DFT results

r²SCAN gives a neutral Mg-on-Sc antisite in MgSc2CSb (space group P4/mmm) (30-atom cell, from the pure elements) a defect formation enthalpy ΔH<sub>f</sub> of 0.89 eV.
r²SCAN gives a neutral In vacancy (site 6 of 6) in In6Al2N5P3 (space group Cm) (32-atom cell, from the pure elements) a defect formation enthalpy ΔH<sub>f</sub> of 5.90 eV.
OFR2 gives the Sn<sub>Au</sub> (q = 0) defect in intermetallic Pd<sub>2</sub>AuSn<sub>4</sub> (space group No. 166) (28-atom host supercell, chemical potentials taken from the elemental phases) (remark: doubtful: it includes the strain energy of another functional's geometry) a defect formation enthalpy ΔH<sub>f</sub> of 0.50 eV.
HSE06 predicts that the V<sub>Ni</sub> (q = 0) defect in TaNi<sub>4</sub>P<sub>2</sub> (tantalum nickel phosphide) (space group No. 136) (28-atom host supercell, chemical potentials taken from the elemental phases) (remark: doubtful: it includes the strain energy of another functional's geometry) has a defect formation enthalpy ΔH<sub>f</sub> of 0.91 eV.
HSE06 predicts that the V<sub>Se</sub> (q = 0) defect in PbSn<sub>2</sub>SSe<sub>2</sub> (space group No. 139) (30-atom host supercell, chemical potentials taken from the elemental phases) (remark: doubtful: it includes the strain energy of another functional's geometry) has a defect formation enthalpy ΔH<sub>f</sub> of 1.99 eV.
BEEF-vdW gives the V<sub>N</sub> (q = 0) defect (site 2 of 2) in Sc<sub>2</sub>N (scandium nitride) (space group No. 166) (supercell of 24 atoms, under nitrogen-rich conditions) (remark: doubtful: it includes the strain energy of another functional's geometry) a defect formation enthalpy ΔH<sub>f</sub> of 4.21 eV.
HSE06 gives the Ni<sub>Y</sub> (q = 0) defect (14-fold site) in intermetallic Y<sub>5</sub>Ni<sub>2</sub>Bi (space group No. 69) (32-atom host supercell, chemical potentials taken from the elemental phases) (remark: doubtful: it includes the strain energy of another functional's geometry) a defect formation enthalpy ΔH<sub>f</sub> of 0.03 eV.
r²SCAN gives a neutral Ti interstitial in ScHf2Zr4Ti (space group P4/mmm) (32-atom cell, from the pure elements) a defect formation enthalpy ΔH<sub>f</sub> of 2.06 eV.
SevenNet-l3i5 (machine-learned potential) gives the N<sub>i</sub> (q = 0) defect in ZnGa<sub>2</sub>SnN<sub>4</sub> (zinc gallium tin nitride) (space group No. 25) (32-atom host supercell, chemical potentials taken from the elemental phases) a defect formation enthalpy ΔH<sub>f</sub> of 2.26 eV.
r2SCAN+SOC predicts that a neutral K vacancy in K2BaTa3O9 (space group P-3m1) (30-atom cell, from the pure elements) has a defect formation enthalpy ΔH<sub>f</sub> of 1.83 eV.
LDA predicts that a neutral Cu vacancy in MoCuAl4 (space group I4/mmm) (24-atom cell, from the pure elements) has a defect formation enthalpy ΔH<sub>f</sub> of 1.25 eV.
SevenNet-0 (machine-learned potential) predicts that a neutral Sc-on-Ru antisite (site 2 of 3) in Sc6Ru5Ge (space group Immm) (24-atom cell, from the pure elements) has a defect formation enthalpy ΔH<sub>f</sub> of 1.33 eV.
HSE06 gives the I<sub>i</sub> (q = 0) defect in AgHg<sub>2</sub>I<sub>5</sub> (silver mercury iodide) (space group No. 1) (32-atom host supercell, chemical potentials taken from the elemental phases) (remark: doubtful: it includes the strain energy of another functional's geometry) a defect formation enthalpy ΔH<sub>f</sub> of 0.86 eV.
HSE06 predicts that the V<sub>K</sub> (q = 0) defect in KHg<sub>2</sub>AlS<sub>4</sub> (potassium mercury aluminum sulfide) (space group No. 23) (32-atom host supercell, chemical potentials taken from the elemental phases) (remark: doubtful: it includes the strain energy of another functional's geometry) has a defect formation enthalpy ΔH<sub>f</sub> of 4.66 eV.
PBEsol gives the In<sub>Cu</sub> (q = 0) defect (site 2 of 2) in ordered Cu<sub>3</sub>In<sub>0.5</sub>Ga<sub>0.5</sub> (space group No. 187) (24-atom host supercell, chemical potentials taken from the elemental phases) a defect formation enthalpy ΔH<sub>f</sub> of 0.84 eV.
r2SCAN+D3(BJ)-ATM gives the V<sub>K</sub> (q = 0) defect (6-fold site) in K<sub>4</sub>CdBr<sub>6</sub> (potassium cadmium bromide) (space group No. 167) (44-atom host supercell, chemical potentials taken from the elemental phases) (remark: doubtful: it includes the strain energy of another functional's geometry) a defect formation enthalpy ΔH<sub>f</sub> of 5.13 eV.